B3LYP-D4/C-PCM with no outer waters gives [Ga(C5H7NO4)(H2O)3]⁺ dissolved in water (octahedral, singlet, ligand bound by 1 amine N and 2 carboxyl O; ligand, in any protonation state: L-glutamate) a shortest gallium–carboxyl oxygen bond length of 1.930 angstrom, a d_max(Ga–O_carboxyl) of 1.962 angstrom, a Ga–N coordination bond length for the ligand's amine group of 2.046 angstrom, a shortest Ga–O(water) distance of 2.034 angstrom and a longest Ga–OH2 bond length of 2.066 angstrom.